Calculated properties

We ran r²SCAN+rVV10 on a free-standing HfO2 slab (parent phase: polar orthorhombic Pca21, orientation: (101), cation layers: 8) (bulk polarization along c, 1×2 supercell, OH⁻ on the positive termination and H⁺ on the negative one, each at a coverage of 1 per 73 Å² cell) (remark: not checked against measurements) and found that its energy of the crystal that it was cut from relative to the bulk monoclinic (P21/c) phase is 44.8 meV per cation.

When a free-standing (111) film of 5 cation layers cut from polar orthorhombic (Pca21) ZrO2 (polar axis c, 1×2 cell, with 3 × (F⁻ added on the positive face and O replaced by F on the negative face) per 92 Å² cell) is calculated with LDA on r²SCAN+rVV10 geometries (remark: not checked against measurements), the energy of the crystal that it was cut from relative to the bulk monoclinic (P21/c) phase is 40.1 meV per cation and the vacuum level at the polarization's positive face minus that at its negative face is 0.33 eV.

When a free-standing (111) film of 2 cation layers cut from polar orthorhombic (Pca21) Hf0.5Zr0.5O2 (polar axis c, Hf and Zr in alternate planes, 1×2 cell, with 1 × (O²⁻ added on the positive face and O²⁻ taken off on the negative face) per 91 Å² cell) is calculated with PBEsol on r²SCAN+rVV10 geometries (remark: not checked against measurements), the energy of the crystal that it was cut from relative to the bulk monoclinic (P21/c) phase is 55.2 meV per cation.